Simulation summary

1. Al2Sc2InYN6 (C2), uniaxial [010] strain of +1.6%, laterally clamped: RPBE computed band gap 1.58 eV